{"compound": "Si(111), with one Cl on each top Si atom", "system": "etch step F2(g) → F (on its neighbour Si) + F (on the site's own Si), with the surface's Si-Si and Si-Si (the named bond) parted, and Si-Cl formed (the first reaction of F2 near the Si-Si back bond of (*Si)2SiCl2; once the site has reacted with 1 Cl2), 1.15 nm² cell", "method": "rev-vdW-DF2//r2SCAN+rVV10", "remark": "r2SCAN+rVV10 missed its lab check on barriers; a structure isn't fully relaxed; an adsorbed atom starts beneath the surface; another bond may react more easily; includes the strain of a crowded layer", "activation energy Ea, referenced to the adsorbed state [eV]": 0.41, "TS energy relative to separated reactants [eV]": 0.30, "reverse barrier [eV]": 7.49, "largest cumulative energy rise between any state and a later one on the reaction pathway [eV]": 0.41}
{"compound": "fluorinated α-Al₂O₃ (0001) surface with an F coverage of 15.3 nm⁻²", "system": "ligand transfer F* + Al(CH3)3 → CH3* + AlF(CH3)2, which hands CH3 to a top Al atom (originally bonded to 3 O and 3 F; already with 1 CH3 in place of as many F), 1.37 nm² slab cell", "method": "RPBE//r2SCAN+rVV10", "remark": "r2SCAN+rVV10 missed its lab check on barriers; a surface atom is also pulled from its site; other bonds change too", "activation energy Ea, referenced to the adsorbed state [eV]": 2.31, "TS energy relative to separated reactants [eV]": 2.57, "transition-state energy relative to the adsorbed products [eV]": 1.95}